{"compound": "Mo4 cluster on Cu(111)", "system": "non-reacted adsorption configuration", "method": "DFT-PBEsol", "remark": "the same calculation in r2SCAN+rVV10 missed its lab check", "energy of the heaped or upright form less the flat-lying form [eV]": 1.29}
{"compound": "Au_3 on clean AlN(10-10)", "system": "non-reacted adsorption configuration", "method": "rev-vdW-DF2", "remark": "the same calculation in r2SCAN+rVV10 missed its lab check", "energy of the heaped or upright form less the flat-lying form [eV]": 0.58}